* Nb3Co3C (Fd-3m): DFT (PBEsol) bulk modulus B0 254 GPa
* ScIn2S4 (R-3m): r2SCAN+rVV10 bulk modulus B0 36 GPa